DFT results

According to r2SCAN meta-GGA, the (130) surface of Hf2ZrPb (space group Cmcm) has a surface energy of 1.55 J/m². According to r2SCAN meta-GGA, Hf2TaMn3 (11-20) (space group P-3m1) has a surface energy of 1.95 J/m². According to r2SCAN meta-GGA, the (001) surface of HfZrSb (space group I4/mmm) has a surface energy of 1.23 J/m². At the r2SCAN meta-GGA level, Cd2GeSe4 (211) (space group I-42m) shows a surface energy of 0.36 J/m². According to r2SCAN meta-GGA, the (112) surface of Zr2Ge (space group I4/mcm) has a surface energy of 1.96 J/m². At the r2SCAN meta-GGA level, TaMn3Ni12 (113) (space group P4/mmm) shows a surface energy of 2.39 J/m². According to r2SCAN+rVV10, the (102) surface of CuCd2GaTe4 (space group I-4) has a surface energy of 0.43 J/m². At the r2SCAN meta-GGA level, SmCdGa (21-31) (space group P-62m) shows a surface energy of 1.22 J/m².